First-principles data

r2SCAN-D4//ωB97X-D3(BJ) run on gaseous Mo(PF3), name: (trifluorophosphine)molybdenum (remark: a ground state's spin is unsure) finished: spin-state splitting Eel(septet) − Eel(quintet) = 0.01 eV